Simulation summary

When perovskite GdO₃Sc (biaxially strained by +2% in the (001) plane) is calculated with GGA-PBE, the longest Gd–neighbour distance in the first coordination sphere is 2.955 Å and the strain perpendicular to the (001) plane is -1.617 %.